When gaseous CHI⁻ (doublet, anion of: iodomethylene) is calculated with ωB97X-D3(BJ), the harmonic frequency 1 of 3 (lowest to highest) is 390 cm⁻¹, the harmonic frequency 2 of 3 (lowest to highest) is 1027 cm⁻¹ and the harmonic frequency 3 of 3 (lowest to highest) is 2841 cm⁻¹.

We ran DFT (PBEsol) on the band of the N-H stretch of NH bonded to two Si (9 modes per cell) on β-Si3N4(0001) with 6.0 F and 6.0 NH per nm² (1.5 nm² surface cell) (remark: such values missed their lab check in r2SCAN+rVV10) and found that its intensity-weighted band centre (harmonic) is 3450 cm⁻¹.

We ran r²SCAN+rVV10 on the band of the O-H stretch of hydrogen-bonded OH bonded to two Hf (one mode per cell) at the reacting site after the step O-H* + SiMe2(NMe2)2 → O-SiMe2(NMe2)* + HNMe2 on HfO2(-111) (monoclinic, hydroxylated, terminal OH 2.3/nm², bridging OH 2.3/nm²) (1.3 nm² surface cell) (remark: such values missed their lab check in r2SCAN+rVV10; the product may have lower forms) and found that its ν̃_harm is 3552 cm⁻¹ and its harmonic vibrational frequency upon H-to-D isotopic substitution is 2586 cm⁻¹.

When C_O in α-Al2O3 (charge -2, C1 symmetry, local vibrational mode: the 2nd highest of 2) is calculated with PBEsol at r²SCAN's lattice (remark: its lab check passed, but had no case like this; may lie within the host's longitudinal optical band), the ν_harm is 894 cm⁻¹.

We ran r²SCAN+rVV10 on the band of the antisymmetric Ge-Si stretch of Si bonded to two Cl and two Ge (one mode per cell) at the reacting site after the step SiCl2(g) → SiCl2* (at the two atoms of one dimer (bare Ge and bare Ge)) on Si(001)-(2×1) surface terminated with hydrogen except at the reaction site (2.4 nm² surface cell) (remark: the product may have lower forms) and found that its ν̃_harm is 351 cm⁻¹.

We ran r2SCAN meta-GGA on C on Si's site next to interstitial C in 4H-SiC [P63mc] (4H polytype, charge +1, Cs symmetry, local vibrational mode: the 2nd highest of 7) and found that its ν_harm is 1114 cm⁻¹ and its harmonic frequency with both ¹²C atoms of the defect replaced by ¹³C is 1090 cm⁻¹.

We ran HSE06 at r²SCAN's lattice on the N_O–Ge_La pair in A-La2O3 (charge +2, at a 4-fold site of O, C1 symmetry, local vibrational mode: the 3rd highest of 3 found about its light atoms) (remark: its lab check passed, but had no case like this; further local modes may be missing) and found that its ν_harm is 656 cm⁻¹.

When the band of the rock of CH3 bonded to N (mixed with the antisymmetric N-C stretch of CH3 bonded to N; the 4th highest in wavenumber of 4 such; one mode per cell) at the reacting site before the step O-H* + O-SiMe2(NMe2)* → (O)2SiMe2* + HNMe2 (earlier: SiMe2(NMe2)2 binds at O-H and loses NMe2 as HNMe2) on amorphous SiO2 with 4.1 OH per nm² (1.5 nm² cell) is calculated with DFT (PBEsol) (remark: such values missed their lab check in r2SCAN+rVV10; one small patch, and a learned potential made the glass), the ν̃_harm is 1030 cm⁻¹.

We ran r2SCAN meta-GGA on the H_i–V_As pair in CuAu-I ordered In0.5Ga0.5As [P-4m2] (In and Ga in alternate (001) planes (the real alloy is mostly random), charge 0, Cs symmetry, local vibrational mode: the highest of 3, mainly a stretch of Ga-H) (remark: the structure may be metastable in r2SCAN) and found that its ν_harm is 1880 cm⁻¹, its ω_harm (64-site cell, 1 k-point) is 1824 cm⁻¹ and its wavenumber ν̃ in the harmonic approximation for ²H on the defect's H site is 1338 cm⁻¹.

We ran DFT (PBEsol) on the band of the bend of GeH bonded to three Ge (6 modes per cell) at the reacting site after the step O-H* + HfCl4 → O-HfCl3* + HCl on Ge(100)-(2×1), with one OH and one H on each dimer, and every OH on the same side of the row (1.3 nm² cell) (remark: the product may have lower forms) and found that its intensity-weighted band centre (harmonic) is 516 cm⁻¹.

When gaseous ZrOF2⁺ (doublet, cation of: difluorooxozirconium) is calculated with ωB97X-D3(BJ), the harmonic frequency 1 of 6 (lowest to highest) is 107 cm⁻¹, the harmonic frequency 2 of 6 (lowest to highest) is 166 cm⁻¹, the harmonic frequency 3 of 6 (lowest to highest) is 171 cm⁻¹, the harmonic frequency 4 of 6 (lowest to highest) is 731 cm⁻¹, the harmonic frequency 5 of 6 (lowest to highest) is 755 cm⁻¹ and the harmonic frequency 6 of 6 (lowest to highest) is 762 cm⁻¹.

When H_i in CdTe (charge +1, C3v symmetry, local vibrational mode: the 2nd highest of 2, a bend or wag of H across its bond to Te, 2-fold degenerate) is calculated with r2SCAN meta-GGA, the ν_harm is 316 cm⁻¹, the ω_harm (64-site cell, 1 k-point) is 316 cm⁻¹ and the wavenumber ν̃ in the harmonic approximation for ²H on the defect's H site is 228 cm⁻¹.

When gaseous SeOBr2 (name: dibromooxoselenium) is calculated with ωB97X-D3(BJ), the harmonic frequency 1 of 6 (lowest to highest) is 103 cm⁻¹, the harmonic frequency 2 of 6 (lowest to highest) is 210 cm⁻¹, the harmonic frequency 3 of 6 (lowest to highest) is 238 cm⁻¹, the harmonic frequency 4 of 6 (lowest to highest) is 306 cm⁻¹, the harmonic frequency 5 of 6 (lowest to highest) is 316 cm⁻¹ and the harmonic frequency 6 of 6 (lowest to highest) is 1042 cm⁻¹.

We ran ωB97X-D3(BJ) on gaseous IrH2Cl⁺ (doublet, cation of: chlorodihydridoiridium) and found that its harmonic frequency 1 of 6 (lowest to highest) is 498 cm⁻¹, its harmonic frequency 2 of 6 (lowest to highest) is 592 cm⁻¹, its harmonic frequency 3 of 6 (lowest to highest) is 635 cm⁻¹, its harmonic frequency 4 of 6 (lowest to highest) is 783 cm⁻¹, its harmonic frequency 5 of 6 (lowest to highest) is 2454 cm⁻¹ and its harmonic frequency 6 of 6 (lowest to highest) is 2496 cm⁻¹.

When H_i in GaAs (charge +1, C3v symmetry, local vibrational mode: the highest of 2, mainly a stretch of As-H) is calculated with PBEsol at r²SCAN's lattice (remark: rough, as the stretch pulls hard on its neighbours), the ω_harm (64-site cell, 1 k-point) is 2001 cm⁻¹.

When gaseous N2O (name: nitrous oxide) is calculated with ωB97X-D3(BJ), the harmonic frequency 1 of 4 (lowest to highest) is 636 cm⁻¹, the harmonic frequency 2 of 4 (lowest to highest) is 636 cm⁻¹, the harmonic frequency 3 of 4 (lowest to highest) is 1363 cm⁻¹ and the harmonic frequency 4 of 4 (lowest to highest) is 2406 cm⁻¹.